{"compound": "aqueous conversion of [B(C4H4O6)(OH)] (trigonal planar, singlet, ligand bound by 2 alcohol O, protonated at carboxyl O ×2) to [B(C4H4O6)(OH)(H2O)] (tetrahedral, singlet, ligand bound by 1 alcohol O and 1 carboxyl O, protonated at alcohol O and carboxyl O)", "system": "balanced by liquid water; ligand, in any protonation state: L-tartrate", "method": "ωB97M-V/SMD//B3LYP-D4 with no outer waters", "remark": "not checked against measurements", "ΔG° at 25 °C [kJ mol⁻¹]": 7.3}
{"compound": "the aqueous conversion of [TiO(C4H2O4)(H2O)3] (octahedral, singlet, ligand bound by 2 carboxyl O) to [TiO(C4H3O4)(OH)(H2O)3] (octahedral, singlet, ligand bound by 1 carboxyl O, protonated at carboxyl O)", "system": "balanced by liquid water; ligand, in any protonation state: maleate", "method": "ωB97M-V/SMD//B3LYP-D4 with 12 explicit outer waters and a learned potential's vibrations", "remark": "not checked against measurements; unsure by about 10 kJ/mol", "ΔG° at 25 °C [kJ mol⁻¹]": 7.0}
{"compound": "aqueous conversion of [CdF3(H2O)2]⁻ (distorted trigonal bipyramidal, singlet) to [CdF3(H2O)4]⁻ (pentagonal bipyramidal, singlet)", "system": "any H2O consumed or released counted as liquid water", "method": "LC-ωPBE-D3(BJ)/SMD//B3LYP-D4 with no outer waters", "remark": "not checked against measurements", "ΔG° at 25 °C [kJ mol⁻¹]": 24.1}
{"compound": "aqueous conversion of [Ni(OH)(H2O)5]⁺ (octahedral, triplet) to [Ni(OH)(H2O)4]⁺ (square pyramidal, triplet)", "system": "any H2O consumed or released counted as liquid water", "method": "ωB97M-V/SMD//B3LYP-D4 with no outer waters", "remark": "not checked against measurements", "ΔG° at 25 °C [kJ mol⁻¹]": 20.7}
{"compound": "aqueous conversion of [Cu(C2H8N2)(H2O)3]²⁺ (square pyramidal, doublet, ligand bound by 2 amine N) to [Cu(C2H8N2)(H2O)4]²⁺ (octahedral, doublet, ligand bound by 2 amine N)", "system": "balanced by liquid water; ligand, in any protonation state: ethylenediamine", "method": "ωB97M-V/SMD//B3LYP-D4 with no outer waters", "remark": "not checked against measurements", "ΔG° at 25 °C [kJ mol⁻¹]": 2.8}
{"compound": "aqueous conversion of [Si(C4H4O5)(OH)2(H2O)] (trigonal bipyramidal, singlet, ligand bound by 1 alcohol O and 1 carboxyl O, protonated at carboxyl O) to [Si(C4H4O5)(OH)2] (tetrahedral, singlet, ligand bound by 1 alcohol O and 1 carboxyl O, protonated at carboxyl O)", "system": "balanced by liquid water; ligand, in any protonation state: L-malate", "method": "LC-ωPBE-D3(BJ)/SMD//B3LYP-D4 with no outer waters", "remark": "not checked against measurements", "ΔG° at 25 °C [kJ mol⁻¹]": -5.5}
{"compound": "aqueous conversion of [Zr(C2H4NO2)2(OH)2(H2O)2] (dodecahedral, singlet, ligand bound by 2 amine N and 2 carboxyl O) to [Zr(C2H4NO2)2(OH)2(H2O)] (pentagonal bipyramidal, singlet, ligand bound by 2 amine N and 2 carboxyl O)", "system": "balanced by liquid water; ligand, in any protonation state: glycinate", "method": "ωB97M-V/SMD//B3LYP-D4 with 12 explicit outer waters and a learned potential's vibrations", "remark": "not checked against measurements; unsure by about 10 kJ/mol", "ΔG° at 25 °C [kJ mol⁻¹]": 12.0}
{"compound": "aqueous conversion of [Sn(C6H4O2)(H2O)2] (distorted seesaw, singlet, ligand bound by 2 phenolic O) to [Sn(C6H4O2)(H2O)] (trigonal pyramidal, singlet, ligand bound by 2 phenolic O)", "system": "balanced by liquid water; ligand, in any protonation state: catecholate", "method": "r2SCAN-D4/SMD//B3LYP-D4 with no outer waters", "remark": "not checked against measurements", "ΔG° at 25 °C [kJ mol⁻¹]": -4.6}